Simulation summary

DFT (LDA) predicts that a CaPb(110) slab (P4/mmm, #123) (20.1 Å thin film) (remark: doubtful: it includes the strain energy of another functional's geometry) has a surface formation energy of 0.6 J m-2.